Q: What does LC-ωPBE-D3(BJ)/SMD//B3LYP-D4 give for the aqueous cleavage of the Si-N bond of Si(NH2)2(OH)-NHSiH3 (a cluster model of silicon nitride) by H2O2 (keeping its O-O bond) (3 further explicit waters, etchant at 1 mol/L, associative path) (remark: this method missed its lab check)?
A: The Gibbs energy of the reactant complex relative to the separated reactants (25 °C) is 11.7 kJ/mol, the Gibbs energy of the first transition state relative to the separated reactants (Si-O forms, 25 °C) is 63.1 kJ/mol, the Gibbs energy of the first intermediate relative to the separated reactants (adduct, 25 °C) is -2.8 kJ/mol, the Gibbs energy of the second intermediate relative to the separated reactants (adduct, 25 °C) is 22.0 kJ/mol, the Gibbs energy of the third transition state relative to the separated reactants (H transfer, 25 °C) is 36.9 kJ/mol and the Gibbs energy of the third intermediate relative to the separated reactants (adduct, 25 °C) is 23.0 kJ/mol.

Task: estimate the r2SCAN meta-GGA result for P on Si's site near the interface of HfO2/SiO2 on Si0.75Ge0.25(001) strained to Si (3.1 Å into the Si0.75Ge0.25 from interface 1, the upper (001) face of Si0.75Ge0.25 against SiO2) (remark: one site in one model; shallow levels aren't counted).
Answer: stable charge across the gap of Si0.75Ge0.25 1 e

Q: What does r²SCAN+rVV10 give for the reaction SnCl4(g) → SnCl3* + Cl* (dissociative adsorption) at two neighbouring top atoms (bare Si and bare Si) on hydrogen-passivated silicon (111) surface outside the reaction site (1.15 nm² cell)?
A: The zero-point correction to the reaction energy (from the separated reactants to the product) is 0.03 eV.

Q: What does optB88-vdW//rev-vdW-DF2 give for H loss from adsorbed (CH₃)₃CN to give CH₃C(CH₂)(CH₃)N* and H* on β-Mo₂N(001) with Mo/N termination (remark: not checked against measurements)?
A: The reaction energy (each species adsorbed separately) is 0.02 eV.

Task: estimate the r2SCAN meta-GGA result for a Ga atom (neighbours O at 1.82, 1.85, 1.85 and 1.93 Å; nearest metal In at 3.16 Å) in amorphous ternary oxide containing indium and gallium in a mole ratio of 3 to 1 (defect-free, quenched sample 3) (remark: not checked against measurements; a learned potential made the glass).
Answer: initial-state Ga 1s binding-energy shift (relative to its element's mean in the defect-free film) 0.07 eV

Q: What does HSE06 hybrid DFT give for a missing oxygen atom in α-quartz SiO₂ (P3₂21, trigonal) (net spin 0 μB at charge +2 and 1 μB at charge +1) (remark: one charge is never the lowest (negative U); the carrier changes its orbital on the way; one vibration describes it poorly; such barriers missed their lab check, and real ones can be far lower)?
A: The classical capture barrier from the configuration-coordinate curves (hole capture at charge +1) is 0.18 eV and the Marcus capture barrier (hole capture at charge +1) is 0.05 eV.

Q: What does LC-ωPBE-D3(BJ)/SMD//B3LYP-D4 with no outer waters and a literature proton hydration energy give for the aqueous equilibrium H3NSO3 ⇌ H2NSO3⁻ + H⁺ (ligand, in any protonation state: sulfamate) (remark: the same calculation in ωB97M-V/SMD missed its lab check; the method's mean absolute error on like measurements is 3.8 log units)?
A: The pKa at 25 °C is 0.8.

Q: What does binary-encounter-Bethe (BEB) theory on Hartree-Fock orbitals with an ωB97M-V threshold give for gaseous OsI3 (name: osmium triiodide) (remark: not checked against measurements; Hartree-Fock's electronic state may differ from DFT's)?
A: The total electron-impact ionization cross section at 70 eV is 19.4 Å², the total electron-impact ionization cross section at 100 eV is 18.0 Å², the total electron-impact ionization cross section at 200 eV is 13.4 Å², the total electron-impact ionization cross section at 500 eV is 7.51 Å² and the total electron-impact ionization cross section at 1000 eV is 4.47 Å².

Q: What does PBEsol on r²SCAN geometries give for the model's only Hf atom bonded to five O in the orthorhombic Hf0.5Zr0.5O2 in a stack of orthorhombic Hf0.5Zr0.5O2 between TiN(111) electrodes (remark: atoms' shifts narrowly missed their lab check; one small model of the interface; the stack's own moments are left out; the shift's zero is unsure by a few tenths of an eV; the frozen core made Hf's shifts 21% too large in test molecules)?
A: The initial-state Hf 4f binding-energy shift (relative to the mean line 3 to 5.5 Å from the metal in the orthorhombic Hf0.5Zr0.5O2) is -0.41 eV.

Q: What does HSE06 hybrid DFT give for a Si dangling bond (backed by three Si, a centre of the Pb family) near the interface of (110)-oriented Si with a HfO₂/SiO₂ stack on top (0.8 Å into the Si from interface 1, the upper (110) face of Si against SiO2) (remark: one site in one model; this method failed its lab check)?
A: The vertical level above valence band of Si (charge +1 to 0) is 0.48 eV, the relaxation energy after the vertical transition (charge +1 to 0) is 0.30 eV, the vertical level above valence band of Si (charge 0 to +1) is -0.14 eV, the relaxation energy after the vertical transition (charge 0 to +1) is 0.31 eV and the mass-weighted displacement ΔQ between the charge states (+1/0) is 2.9 amu^½ Å.

Q: What does DFT-LDA give for Ni-doped tetragonal (P42/nmc) Hf₀.₅Zr₀.₅O₂ with Ni on 6.25% of cation sites and compensating vacancies on 3.12% of O sites (stress-free, one quasi-random Hf15Zr15Ni2O62 cell) (remark: not checked against measurements)?
A: The shortest edge of the pseudocubic cell is 5.008 Å, the middle edge of the pseudocubic cell is 5.018 Å and the longest edge of the pseudocubic cell is 5.083 Å.

Q: What does r2SCAN meta-GGA give for an O atom (bonded to 3 In; 2.69 Å from the defect) at an O vacancy (charge 0; the missing O was bonded to 4 In; nearest metals In at 1.8 Å, In at 2.0 Å, In at 2.6 Å, In at 3.0 Å and In at 3.7 Å) in a-In₂O₃ (remark: not checked against measurements; a learned potential made the glass; it may ionize in a larger cell; with the core hole its sign may differ)?
A: The initial-state O 1s binding-energy shift (relative to its element's mean in the defect-free film) is 0.14 eV and the initial-state O 1s binding-energy shift (relative to the same atom without the defect) is 0.18 eV.